Calculated properties

With r2SCAN molecular dynamics, we obtain for a primary knock-on arsenic atom in As₂GaIn (zinc blende with CuAu ordering, recoil atom bonded to 2 Ga and 2 In, 144-atom cell, T = 0 K, recoil about 3° off [-1-1-1], 2° away from the closest nearest-neighbour bond direction, passing 0.1 Å from the In atom 2.6 Å ahead, one MD trajectory, recoil energy 11.9 eV) a kinetic energy of the struck atom (at 676.32 fs) of 0.08 eV. Calculations on a primary knock-on oxygen atom in GaInO₄Zn (layered, Ga/Zn-ordered structure, axes b < a < c, bonded to 1 Ga and 3 In, 182-atom cell at 0 K, kicked along [-1 0.76 0.51], 20° from pointing at a bonded neighbour, on a line that passes 0.8 Å from the In atom 2.1 Å ahead, one trajectory after a recoil of 29.7 eV) with r2SCAN molecular dynamics (remark: may be off, as a trajectory didn't conserve energy well) yield a kinetic energy of the struck atom (at 2.97 fs) of 26.76 eV, a kinetic energy of the struck atom (at 4.17 fs) of 22.41 eV, a kinetic energy of the struck atom (at 5.41 fs) of 15.38 eV, a kinetic energy of the struck atom (at 8.31 fs) of 8.72 eV, a kinetic energy of the struck atom (at 12.78 fs) of 13.81 eV and a kinetic energy of the struck atom (at 19.18 fs) of 8.57 eV.